Calculated properties

Calculations on an ordered monolayer of the phosphonic acid C6H7O3P (R-PO(OH)2 → RPO3* + H2, R = phenyl) on bare Co(0001) substrate with BEEF-vdW on rev-vdW-DF2 geometries (remark: this kind of calculation missed its lab check) yield a packing density with the lowest energy per molecule (out of 3.17, 3.81 and 4.76) of 4.76 molecules/nm².
With r2SCAN+rVV10 on rev-vdW-DF2 geometries, we obtain for an ordered monolayer of the thiol C11H22S (R-SH → RS* + ½ H2, R = undec-10-enyl) on bare Mo(110) substrate (remark: this kind of calculation missed its lab check) a packing density with the lowest energy per molecule (out of 3.58, 4.09 and 4.77) of 4.09 molecules/nm².